Computed values

With r2SCAN + T-matrix, we obtain for a Zn interstitial in 3C-silicon carbide (space group No. 216) (in the q = +2 charge state) (remark: not checked against measurements; the defect's scattering is probably a little low; a weak resonance can come from the cell's size) a frequency of resonant phonon scattering of 5.2 THz. With PBEsol, we obtain for the band of the bend of OH bonded to Si (mixed with the Si-O stretch of OH bonded to Si; the 3rd highest in wavenumber of 3 such; 2 modes per cell) at the reacting site before the step O-H* + SiH3(NiPr2) → O-SiH3* + HNiPr2 on a-SiO₂ terminated by OH at an areal density of 4.1 nm⁻² (cell area 1.5 nm²) (remark: such values missed their lab check in r2SCAN+rVV10; one small patch, and a learned potential made the glass; less sure, as it couples to atoms that were held) a harmonic vibrational frequency (intensity-weighted average) of 844 1/cm. Calculations on oxygen vacancy in TiN(001)/m-HfO₂(010)/TiN(001) stack with oxygen content raised by 3.7 atoms per nm² (in the m-HfO₂ dielectric, 4.3 Å from the terminating plane of the electrode at interface 2, first shell of 4 Hf, density per area 9.4×10¹³ cm⁻²) with r2SCAN (remark: one site in one model) yield a number of electrons the electrode gains from the defect, from Bader analysis of 1.01 and a shortest Hf···Hf distance across the vacancy site of 3.74 angstrom. With ωB97M-V//ωB97X-D3(BJ), we obtain for the gas-phase dissociation ZnMe(NiPr2)⁻ → ZnMe + NiPr2⁻ (remark: not checked against measurements; the ion is at best metastable) a dissociation energy at 0 K of 1.94 eV. Calculations on YPtIn (space group P-62m) (r2SCAN structure) with r2SCAN + Boltzmann transport with a constant mean free path (remark: this method missed its lab check; so anisotropic that a polycrystal's value can lie far from the mean) yield an initial slope dρ_H/dB of the ordinary Hall resistivity for B ∥ a at 295 K (negative if electron-like) of 2.44 ×10⁻¹⁰ m³/C, a low-field ordinary Hall coefficient R_H at 295 K for B ∥ c of 9.91 ×10⁻¹⁰ m³/C and an ordinary Hall coefficient R_0 in the weak-field limit at 295 K, averaged over directions (negative for electron-like carriers) of 4.93 ×10⁻¹⁰ m³/C. With r2SCAN, we obtain for an O atom (bonded to 1 In and 2 Ga; 2.47 Å from the defect) at an O vacancy holding two H (charge 0; as two H on metals; the missing O was bonded to 2 Ga and 1 Zn; nearest metals Ga at 1.7 Å, Ga at 1.9 Å, Zn at 2.0 Å, Zn at 3.8 Å and In at 3.9 Å) in amorphous InGaZnO4 (remark: such values missed their lab check; a learned potential made the glass) a NQCC C_Q for ¹⁷O of 6.87 MHz and a quadrupolar asymmetry of 0.14. Calculations on the reaction SiH3N(CH3)2* → N(CH3)2* + SiH3* on Ni-terminated δ-Ni2Si(100) (axes b < a < c) with harmonic transition-state theory on RPBE//rev-vdW-DF2 (remark: it probably has a faster way to split) yield a log10 k_fwd (s⁻¹) at 200 °C of 1.7, a log10 k_fwd (s⁻¹) at 300 °C of 3.7, a log10 k_fwd (s⁻¹) at 400 °C of 5.1, a log10(k_rev/s⁻¹) at 300 °C, per site at unit coverages of 3.1 and a common logarithm of the reaction probability per molecule striking the surface from the gas at 300 °C of -5.5. Calculations on Cu solute at the Σ13 (314̄0)/[0001] symmetrical tilt grain boundary of hcp Ru (0.83 nm² per solute atom) with PBEsol (remark: only its sign in r2SCAN was checked against measurements) yield a Rice-Wang strengthening energy per solute atom (positive = strengthening, negative = embrittling), solute left at its as-cleaved site of -0.62 eV.